First-principles data

compound  space group  case  functional  remark  result
reaction Sc(MeCp)3* + H* → Sc(MeCp)2* + MeCpH* on Sc/Si-terminated ScSi(010) (axes c < a < b)  -  MeCpH: 1-methylcyclopentadiene  harmonic transition-state theory on RPBE//rev-vdW-DF2  an adsorbed state has a lower form, perhaps behind a barrier; the saddle is only one stage's, and another may be higher; DFT didn't follow the whole path  log10 of the forward rate constant in s⁻¹ (200 °C, per site at unit coverages) 1.0; log10 of the forward rate constant in s⁻¹ (300 °C, per site at unit coverages) 3.1; log10 of the forward rate constant in s⁻¹ (400 °C, per site at unit coverages) 4.6
bare GaN(10-10)  -  ordered monolayer of the carboxylic acid C12H22O2 (R-COOH → RCOO* + H*, R = undec-10-enyl, H* on a surface anion), 2.43 molecules per nm², 2 per cell  rev-vdW-DF2  this kind of calculation missed its lab check; such changes were mostly too negative  change in work function on coating (the step in the vacuum level, with no band bending) -1.13 eV
single Mn adatom at an A step (with a square microfacet) of Ni(111)  -  -  r2SCAN+rVV10  -  energy at the step's foot relative to the terrace -0.907 eV
gas-phase dissociative electron attachment e⁻ + La(NMe2)3 → La(NMe2)2 + NMe2⁻  -  -  PBE0-D3(BJ)//ωB97X-D3(BJ)  not checked against measurements  thermochemical threshold energy at 0 K 2.85 eV
Be-doped AlSb (F-43m, 5.4×10²⁰ cm⁻³, 3.12% of Al sites substituted)  -  ordered doping with neutral centers, lattice parameters constrained to undoped r2SCAN+rVV10 values, excluding spin-orbit coupling  HSE06 on r2SCAN geometries  this method missed its lab check  optical effective mass of the holes 0.411 m_e; unscreened plasma energy 1.34 eV
glassy Ga2O3  -  Ga atom (neighbours O at 1.84, 1.88, 1.92 and 1.99 Å; nearest metal Ga at 2.72 Å; 1.82 Å from the defect) at an O vacancy with one H 2.5 Å away (charge 0; as H on metal; the missing O was bonded to 3 Ga; the metals nearest to the vacant site are Ga at 1.8 Å, Ga at 1.8 Å, Ga at 2.5 Å, Ga at 3.1 Å and Ga at 3.4 Å)  LAK on r2SCAN geometries  not checked against measurements; a learned potential made the glass; the isotropic part lacks core polarization; this form is never the stable one in HSE06  isotropic ⁶⁹Ga hyperfine coupling 338 MHz; principal ⁶⁹Ga hyperfine value (smallest in size) 313 MHz; principal ⁶⁹Ga hyperfine value (middle in size) 316 MHz; principal ⁶⁹Ga hyperfine value (largest in size) 386 MHz
α-Al2O3  R-3c, rhombohedral  Y-on-Al substitution next to an Al-site vacancy (Y_Al–V_Al), charge 0, spin 1/2, about C1 symmetry, nucleus: Y with 7 O at 2.09 to 2.83 Å, part of the defect, 7.11 Å from the atom with the most spin  PBEsol on HSE06 geometries  a lower, rearranged state exists; the isotropic part lacks core polarization  isotropic ⁸⁹Y hyperfine coupling a 0.10 MHz; axial ⁸⁹Y hyperfine coupling b (A∥ = a + 2b) -0.11 MHz
Pt(CH3)2(CO)2 + HI → PtH(CH3)2I(CO)2 (gas phase, oxidative addition)  -  -  transition-state theory with Eckart tunneling on CCSD(T)//ωB97X-D3(BJ)  the same calculation in ωB97M-V missed its lab check on rates; may be far slower at low pressure; its basis overbinds saddles with such heavy atoms, so the barrier is probably too low  log10 of the rate constant in cm³ molecule⁻¹ s⁻¹ (100 °C, high-pressure limit) -23.4; log10 of the rate constant in cm³ molecule⁻¹ s⁻¹ (200 °C, high-pressure limit) -21.3; log10 of the rate constant in cm³ molecule⁻¹ s⁻¹ (300 °C, high-pressure limit) -19.9; log10 of the rate constant in cm³ molecule⁻¹ s⁻¹ (400 °C, high-pressure limit) -18.9